Computed values

formula & space group & system & method & remark & result \\
\hline
the reaction (CH3)3CNH2* → CH3C(CH2)(CH3)NH2* + H* on Ru(0001) precovered with 1.9 chd per nm² & - & 1.59 nm² cell, chd: 1,3-cyclohexadiene & rev-vdW-DF2 & this method missed its lab check on clean surfaces' barriers; any barrier to entering the layer is left out & E$_a$,app (from the gas-phase reactant) -0.47 eV \\
Ca-substituted InAs (F-43m, 3.12% Ca occupancy on the In site, 5.6×10²⁰ cm⁻³) & - & periodic dopant array, charge state q = 0, cell fixed to the undoped r2SCAN+rVV10 lattice, no SOC & LAK on r²SCAN geometries & not checked against measurements & doping-induced valence band edge shift (aligned at the host cores) 0.021 eV; VBM spectral weight 97 %; fraction of the valence band edge state on calcium 1.6 %; conduction-band shift ΔE$_c$ relative to the undoped crystal, aligned at the host cores 0.107 eV; spectral weight P$_{Km}$(k) of the conduction band edge state 93 %; atom-projected weight of Ca at the conduction band edge E$_C$ 0.1 % \\
reaction RuF5* → RuF4* + F* on Ru/Si-terminated CsCl-type RuSi(110) with 16.5 Ru per nm² preadsorbed & - & slab area 0.97 × 10⁻¹⁴ cm² per cell & harmonic transition-state theory on r²SCAN+rVV10//rev-vdW-DF2 & the same calculation in rev-vdW-DF2 missed its lab check on clean surfaces' barriers; may be too fast, as any rise to the separated fragments isn't counted & log10 of the reactive sticking coefficient at 300 °C 0.0 \\
(101)-oriented α-cristobalite SiO$_2$ with 4.9 single surface silanol groups per square nanometer & - & etch step (*O)2SiCl2 + HCl(g) + H2O(g) → (*O)SiCl3 + *OH + H2O(g) (HCl breaking the Si-O back bond, with H2O as the proton's relay; once the site has reacted with 1 HCl), simulation cell of 1.63 nm² & HSE06-D3(BJ)//r²SCAN+rVV10 & - & calculated E$_{gap}$ (thin slab, incl. surface states, before reaction) 7.57 eV; slab HOMO energy vs. vacuum before the reaction step -8.99 eV; lowest unoccupied level of the slab relative to the vacuum level before reaction -1.42 eV; calculated HOMO–LUMO gap of the thin slab after the step (including surface states, any gaseous product removed) 7.41 eV; position of the slab's highest occupied electronic level after the step and loss of any gaseous product (vacuum level set to zero) -8.82 eV; vacuum-aligned lowest unoccupied level of the product slab, free of gaseous products -1.41 eV \\
clean (100) surface of TiN & - & Cl atom (bonded to W) of intact adsorbed WOCl4, adsorbate coverage of 0.86 per nm² & r²SCAN ΔSCF on r²SCAN+rVV10 geometries & not checked against measurements & Cl 2p3/2 BE shift, initial-state part (adsorbate-free surface WF added, reference: Cl bonded to W in gas-phase WOCl$_4$) -3.55 eV \\
monoclinic HfO2 & P21/c & Lu on Hf's site, charge +1, spin 1, about C1 symmetry, nucleus: Hf with 7 O at 2.04 to 2.23 Å, 2.14 Å from the atom with the most spin & DD-PBE0 on HSE06 geometries & a lower, rearranged state exists & Voronoi atomic spin population ρ -0.014 electrons \\
clean Au(111) single-crystal surface & - & ordered monolayer of the phosphonic acid C11H25O3P (R-PO(OH)2 → RPO3H* + ½ H2, R = undecyl), packing density 3.92 molecules/nm², 2 per supercell & optB88-vdW on rev-vdW-DF2 geometries & not checked against measurements; without the herringbone reconstruction & reaction energy per molecule relative to the uncoated surface and gas-phase molecules (negative = favorable) -1.69 eV \\
diamond cubic Si & Fd-3m & Se on Si's site next to interstitial Ni, charge +1, spin 1/2, about Cs symmetry, nucleus: Si with 3 Si at 2.33 to 2.35 Å and 1 Se at 2.46 Å, 4.14 Å from the atom with the most spin & PBEsol on HSE06 geometries & probably depends on the cell's size & Voronoi atomic spin population ρ 0.082 electrons \\
WCl$_5$ adsorbed on (112)-oriented, Si-terminated tetragonal WSi$_2$ after prior adsorption of 5.6 I atoms/nm² & - & in-plane cell area 1.24 nm² & r²SCAN+rVV10//rev-vdW-DF2 & the layer has a lower arrangement that the search missed; may include a further rebuilding of the surface; a rough estimate, and no saddle; the path's top lies elsewhere & energy required to push the molecule through the adsorbed layer, relative to the gas 0.40 eV \\
wurtzite aluminium nitride & P6$_3$mc, no. 186 & boron-silicon pair (B$_{Al}$–Si$_{Al}$), charge 0, C1 symmetry, local vibrational mode: the 3rd highest of 3, mostly of atoms other than the defect's B and Si, in a phonon gap & r²SCAN & its lab check passed, but had no case like this & harmonic frequency ω 601 cm^-1; mode wavenumber in the harmonic approximation (defect B as B-10 rather than B-11) 604 cm^-1; mode wavenumber in the harmonic approximation (one N 1.60 Å from the defect's B labelled as ¹⁵N rather than ¹⁴N) 593 cm^-1 \\
cubic strontium titanium trioxide & - & vanadium incorporated on the strontium sublattice, using elemental reference phases for the atomic chemical potentials & HSE06 & a hybrid suits this metal reservoir poorly; not checked against measurements & defect formation energy at mid-gap 1.37 eV; favoured charge state with the Fermi energy at the middle of the band gap 2 e; defect formation energy of the +3 charge state for E$_F$ at the valence band edge -3.43 eV; defect formation energy of the +2 charge state for E$_F$ at the valence band edge -1.96 eV; defect formation energy of the +1 charge state for E$_F$ at the valence band edge -0.15 eV; defect formation energy of the 0 charge state for E$_F$ at the valence band edge 2.69 eV \\
non-crystalline In-Zn oxide of metal composition In:Zn = 1:2 & - & Zn atom (with a share of the trapped electrons; neighbours O at 1.94, 1.99 and 2.17 Å; nearest metal Zn at 2.44 Å; 1.83 Å from the defect) at an O vacancy holding one H (charge -1; as H on metal; the missing O was bonded to 4 Zn; nearest metals Zn at 1.8 Å, Zn at 1.8 Å, Zn at 2.0 Å, Zn at 2.1 Å and Zn at 2.9 Å) & r²SCAN ΔSCF & not checked against measurements; a learned potential made the glass; it may ionize in a larger cell; metals trap two of the electrons, and in HSE06 such forms are almost never as stable as charge +1; without the cell's charged background, about 0.2 eV higher per unit of positive charge & Zn 2p core-level binding energy shift relative to the Zn average in the defect-free film 0.24 eV \\
HfZrO$_4$ (hafnium zirconate) & Pc, no. 7 & vacancy-hydrogen pair (V$_{O}$–H$_{i}$), O site, CN = 1 Hf + 2 Zr, ⟨d⟩ = 2.11 Å, M = 0 μB (q = -1) and 1 μB (q = -2), metastable geometry for q = -1 & r²SCAN & such energies were too low in their lab check & vertical photoionisation energy for electron release from charge state -2 1.16 eV \\
amorphous oxide with a metal composition of In:Ga:Zn = 3:1:2 & - & hydroxyl's O at interstitial H (charge -1; with two electrons trapped on metals) & LAK on r²SCAN geometries & such values missed their lab check; a learned potential made the glass; most sites may ionize in a larger cell; some sites aren't minima in HSE06; some sites include a lasting rearrangement of the glass; most sites are probably less stable than at charge +1 & site-averaged ¹⁷O quadrupolar coupling magnitude abs(C_Q) over 3 sites bonded to 1 In, 1 Ga and 1 Zn 5.32 MHz; site-averaged magnitude of C_Q for ¹⁷O coordinated to 1 In and 2 Zn (3 sites) 5.59 MHz \\
luzonite-type AlGa$_3$As$_4$ & - & chromium in an interstitial position (Cr$_{i}$), ordered alloy & DD-RSH-CAM & - & nearest-neighbor Cr-Ga distance (charge state +2) 2.67 angstrom; nearest-neighbor Cr-As distance (charge state +1) 2.54 angstrom; nearest-neighbor Cr-As distance (charge state 0) 2.56 angstrom \\
amorphous ZrO$_2$ network & - & reaction Zr-O + H2S → Zr-SH + H-O of one molecule with one Zr-O bond, one Zr–O bond (2.23 Å, chosen for a low saddle-point energy), Zr under attack 6-fold coordinated by O, leaving O 4-fold by Zr at 96°, 100° and 121° to the bond & r²SCAN+rVV10 & this method missed its lab check on reaction energies; a learned potential made the glass; other bonds change too; the search is unsure in glasses with a metal; the attacked bond doesn't fully break & reaction free energy (25 °C, 1 bar of each gas) 0.97 eV; reaction free energy (400 °C, 1 bar of each gas) 1.62 eV; reaction free energy (900 °C, 1 bar of each gas) 2.43 eV \\